First-principles data

| compound | case | functional | remark | result |
|---|---|---|---|---|
| unsupported (111) nanosheet comprising 6 cationic layers of orthorhombic Pca21-HfO₂ | polar axis c, with 1 × (OH⁻ added on the positive face and H⁺ added on the negative face), doped with 1 Al for Hf and 1 interstitial H per 45 Å² cell, dopants in the middle layers | r2SCAN+rVV10 | not checked against measurements; sensitive to the arrangement of H; its sign can depend on which middle layer the dopants took | change on doping in the vacuum-level step (polarization's positive face minus polarization's negative face) -0.23 eV |
| unsupported (001) nanosheet comprising 6 cationic layers of orthorhombic Pca21-ZrO₂ | c polar, 53 Å² 1×2 cell, 2 × (OH⁻ on the P+ surface, H⁺ on the P− surface), 1 Mg replacing Zr in the outermost cation layer at P−, 1 oxygen vacancy per cell | r2SCAN on r2SCAN+rVV10 geometries | not checked against measurements; sensitive to the arrangement of H | change on doping in the vacuum-level step (polarization's positive face minus polarization's negative face) -1.04 eV |
| unsupported (111) nanosheet comprising 6 cationic layers of orthorhombic Pca21-Hf₀.₅Zr₀.₅O₂ | polar axis c, Hf and Zr in alternate planes, with 1 × (OH⁻ added on the positive face and H⁺ added on the negative face), doped with 1 Si for Hf per 45 Å² cell, dopants in the outermost cation layer at the polarization's positive face | PBEsol on r2SCAN+rVV10 geometries | not checked against measurements; sensitive to the arrangement of H | change on doping in the vacuum-level step (polarization's positive face minus polarization's negative face) -0.27 eV |
| unsupported (001) nanosheet comprising 6 cationic layers of orthorhombic Pca21-Hf₀.₅Zr₀.₅O₂ | polarization along c, alternating Hf and Zr planes, 1×2 surface cell, 2 × (OH⁻ on +P, H⁺ on −P), 2 Dy on Hf sites and 1 O vacancy per 53 Å² cell, dopants in the surface cation layer on the +P side | r2SCAN+rVV10 | not checked against measurements; includes a lasting rearrangement of the host; sensitive to the arrangement of H | change on doping in the vacuum-level step (polarization's positive face minus polarization's negative face) -0.19 eV |
| unsupported (001) nanosheet comprising 6 cationic layers of orthorhombic Pca21-ZrO₂ | bulk P ∥ c, 1×2 cell, 2 × [OH⁻(ads) on the +P face, H⁺(ads) on the −P face] + 2 Sm_Zr + 1 V_O per 53 Å² cell, central layers doped | r2SCAN on r2SCAN+rVV10 geometries | not checked against measurements; the doped film is only metastable; includes a rearrangement of a face; sensitive to the arrangement of H; its sign can depend on which middle layer the dopants took | change on doping in the vacuum-level step (polarization's positive face minus polarization's negative face) -1.41 eV |
| a free-standing (001) film of 6 cation layers cut from monoclinic (P21/c) Hf0.5Zr0.5O2 | Hf and Zr in alternate planes, 2×1 cell, bare, doped with 1 Ce for Hf per 53 Å² cell, dopants in the middle layers | r2SCAN+rVV10 | not checked against measurements; its sign can depend on which middle layer the dopants took | change on doping in the vacuum-level step (face with the higher vacuum level before doping minus face with the lower vacuum level before doping) 0.02 eV |
| unsupported (001) nanosheet comprising 6 cationic layers of orthorhombic Pca21-ZrO₂ | bulk P ∥ c, 1×2 cell, 2 × [OH⁻(ads) on the +P face, H⁺(ads) on the −P face] + 1 Be_Zr + 1 V_O per 53 Å² cell, central layers doped | PBEsol on r2SCAN+rVV10 geometries | not checked against measurements; includes a rearrangement of a face; sensitive to the arrangement of H; its sign can depend on which middle layer the dopants took | change on doping in the vacuum-level step (polarization's positive face minus polarization's negative face) -1.46 eV |
| unsupported (100) nanosheet comprising 6 cationic layers of orthorhombic Pca21-Hf₀.₅Zr₀.₅O₂ | polar axis c, Hf and Zr in alternate planes, 1×2 cell, bare, doped with 1 N for O and 1 F for O per 51 Å² cell, dopants in the middle layers | LDA on r2SCAN+rVV10 geometries | not checked against measurements; the doped film is only metastable; its sign can depend on which middle layer the dopants took | change on doping in the vacuum-level step (face with the higher vacuum level before doping minus face with the lower vacuum level before doping) -0.39 eV |
| substrate-free film of 7 cation layers cut parallel to (0001) from a wurtzite-type GaN crystal (P63mc) | 2×2 supercell, 3 OH⁻ added on the face P points toward and 3 H⁺ on the opposite face, 1 substitutional Al_Ga per 35 Å² in the outermost cation layer of the face P points toward | PBEsol on r2SCAN+rVV10 geometries | not checked against measurements; sensitive to the arrangement of H | change on doping in the vacuum-level step (polarization's positive face minus polarization's negative face) -0.05 eV |
| freestanding HfO₂ membrane with (1̄11) faces and 6 cation layers, derived from the monoclinic P21/c polymorph | 2 H₂O adsorbed per face, 2 La for Hf and 1 O vacancy per 44 Å² cell, dopants in the outermost cation layer | r2SCAN+rVV10 | not checked against measurements; includes a lasting rearrangement of the host; sensitive to the arrangement of H | change on doping in the vacuum-level step (face near the dopants minus far face) -0.29 eV |
| unsupported (001) nanosheet comprising 6 cationic layers of orthorhombic Pca21-ZrO₂ | polar axis along c, 1×2 supercell, positive face with 2 added OH⁻ and negative face with 2 added H⁺, 1 substitutional Nb on Zr and 1 substitutional N on O per 53 Å² cell, dopants in the middle layers | LDA on r2SCAN+rVV10 geometries | not checked against measurements; sensitive to the arrangement of H; its sign can depend on which middle layer the dopants took | change on doping in the vacuum-level step (polarization's positive face minus polarization's negative face) -0.01 eV |
| unsupported (001) nanosheet comprising 6 cationic layers of orthorhombic Pca21-ZrO₂ | P along [001], 1×2 supercell, 2 each of OH⁻ on the (+) polar surface and H⁺ on the (−) polar surface, Zr-site doping with 1 Ba plus 1 O vacancy per 53 Å² supercell, Ba in cation layer 1 counted from the (+) surface | LDA on r2SCAN+rVV10 geometries | not checked against measurements; includes a lasting rearrangement of the host; sensitive to the arrangement of H | change on doping in the vacuum-level step (polarization's positive face minus polarization's negative face) 0.25 eV |